First-principles data

bare W(110) slab, reaction HfCl4 → HfCl3* + Cl* at a full inhibitor layer of HCOOH (bound by HCOOH → CHO2* + ½ H2; 7.4 per nm²), 1.48 nm² surface unit cell, gas-phase pressure of 10 Pa | transition-state theory on optB88-vdW//r²SCAN+rVV10 (remark: not checked against measurements; the inhibitors move aside, over an unknown barrier; with estimated vibrations) | Arrhenius activation energy of the reaction from the adsorbed state (250 °C): 1.26 eV | log10 of the rate constant of the reaction from the adsorbed state in s⁻¹ (250 °C): 1.0 | log10 of the reverse rate constant in s⁻¹ (250 °C): 6.5 | log10 of the forward rate per site in s⁻¹, ignoring the reverse reaction (250 °C): 0.8
a-Si₃N₄ with 4.3 NH₂/nm² and 4.3 NH/nm², reaction N-H* + MoO2Cl2 → N-MoO2Cl* + HCl at a full inhibitor layer of dichlorodimethylsilane (bound by SiMe2Cl2 + H* → SiC2H6Cl* + HCl; 2.6 per nm²), less one molecule per cell,, 1.16 nm² surface unit cell, gas-phase pressure of 10 Pa | transition-state theory on optB88-vdW//r²SCAN+rVV10 (remark: not checked against measurements; from a constrained structure, not a true saddle; its edge-sharing tetrahedra may be unusually reactive; one patch of a glass that a learned potential made; the products lie above the transition state; the slab has a lower form; with estimated vibrations) | Arrhenius activation energy of the reaction from the adsorbed state (400 °C): 0.72 eV | log10 of the rate constant of the reaction from the adsorbed state in s⁻¹ (400 °C): 7.8 | log10 of the reaction probability per collision (400 °C): -2.9
a-SiO₂ (4.1 OH/nm²), reaction O-H* + Hf(NMe2)4 → O-Hf(NMe2)3* + HNMe2 (Hf(NMe2)4 = tetrakis(dimethylamido)hafnium) at a full inhibitor layer of (3-aminopropyl)triethoxysilane (bound by APTES + H* → SiC7H18NO2* + C2H6O; 1.4 per nm²), 1.45 nm² surface unit cell, gas-phase pressure of 10 Pa | transition-state theory on ωB97M-V//r²SCAN+rVV10 (remark: not checked against measurements; from a constrained structure, not a true saddle; one patch of a glass that a learned potential made; the slab has a lower form; with estimated vibrations) | Arrhenius activation energy of the reaction from the adsorbed state (250 °C): 0.11 eV | log10 of the rate constant of the reaction from the adsorbed state in s⁻¹ (250 °C): 11.6 | log10 of the reverse rate constant in s⁻¹ (250 °C): 7.6 | log10 of the reaction probability per collision (250 °C): -0.5
bare Cu(111) slab, reaction SiH3(NiPr2) → SiH2(NiPr2)* + H* (SiH3(NiPr2) = (diisopropylamino)silane) at a full inhibitor layer of butanethiol (bound by BuSH → C4H9S* + ½ H2; 6.1 per nm²), 1.48 nm² surface unit cell, gas-phase pressure of 10 Pa | transition-state theory on r²SCAN+rVV10 (remark: not checked against measurements; a surface atom is drawn up, over an unknown barrier; from a constrained structure, not a true saddle; with estimated vibrations) | Arrhenius activation energy of the reaction from the adsorbed state (250 °C): 3.56 eV | log10 of the prefactor of the reaction from the adsorbed state in s⁻¹ (250 °C): 12.4 | log10 of the rate constant of the reaction from the adsorbed state in s⁻¹ (250 °C): -21.9 | log10 of the reaction probability per collision (250 °C): -37.2
amorphous Al₂O₃ (7.2 OH/nm²) after the reaction O-H* + Ru(PhEt)(Et-chd) → O-Ru(PhEt)(Et-chd·H)*, reaction Ru(PhEt)(Et-chd·H)* + H2 → Ru(Et-chd·H)(H2)* + PhEt (with further changes of bonds), 1.11 nm² surface unit cell, gas-phase pressure of 10 Pa | transition-state theory on HSE06-D3(BJ)//r²SCAN+rVV10 (remark: not checked against measurements; a higher saddle may lie on the way; a lower path may exist; one patch of a glass that a learned potential made; the slab has a lower form) | Arrhenius activation energy of the reaction from the adsorbed state (250 °C): 0.22 eV | log10 of the rate constant of the reaction from the adsorbed state in s⁻¹ (250 °C): 9.5 | log10 of the reaction probability per collision (250 °C): -2.9
a-HfO₂ (6.7 OH/nm²), reaction O-H* + Hf(MeCp)2Me(OMe) → O-Hf(MeCp)2Me* + MeOH (Hf(MeCp)2Me(OMe) = methoxo(methyl)bis(methylcyclopentadienyl)hafnium) at a full inhibitor layer of butanethiol (bound by BuSH + OH* → C4H9S* + H2O; 3.3 per nm²), less one molecule per cell,, 1.19 nm² surface unit cell, gas-phase pressure of 10 Pa | transition-state theory on optB88-vdW//r²SCAN+rVV10 (remark: not checked against measurements; one patch of a glass that a learned potential made; with estimated vibrations) | Arrhenius activation energy of the reaction from the adsorbed state (250 °C): 0.41 eV | log10 of the rate constant of the reaction from the adsorbed state in s⁻¹ (250 °C): 6.4 | log10 of the reverse rate constant in s⁻¹ (250 °C): 9.9 | Arrhenius activation energy of desorption of the gaseous product (250 °C): 0.61 eV | log10 of the rate constant of desorption of the gaseous product in s⁻¹ (250 °C): 9.8 | log10 of the reaction probability per collision (250 °C): -2.3
bare Ru(0001) slab, reaction benzotriazole → C6H5N3* (with its ring open), 1.01 nm² surface unit cell, gas-phase pressure of 10 Pa | transition-state theory on rev-vdW-DF2//r²SCAN+rVV10 (remark: this method missed its lab check on sticking probabilities) | Arrhenius activation energy of the reaction from the adsorbed state (250 °C): 0.12 eV | log10 of the rate constant of the reaction from the adsorbed state in s⁻¹ (250 °C): 12.2 | log10 of the reverse rate constant in s⁻¹ (250 °C): -0.8 | log10 of the reaction probability per collision (250 °C): 0.0
hydroxylated m-ZrO₂(1̄11) with 4.5 bridging OH/nm², reaction Ru(tmm)(CO)3 → Ru(tmm)(CO)2* + CO (Ru(tmm)(CO)3 = tricarbonyl(trimethylenemethane)ruthenium) at a full inhibitor layer of butanal (bound by butanal + H* → C4H9O*; 3.0 per nm²), less one molecule per cell,, 1.33 nm² surface unit cell, gas-phase pressure of 10 Pa | transition-state theory on rev-vdW-DF2//r²SCAN+rVV10 (remark: not checked against measurements; with estimated vibrations) | Arrhenius activation energy of the reaction from the adsorbed state (250 °C): 1.91 eV | log10 of the rate constant of the reaction from the adsorbed state in s⁻¹ (250 °C): -5.3 | log10 of the reverse rate constant in s⁻¹ (250 °C): 11.3 | log10 of the reaction probability per collision (250 °C): -16.5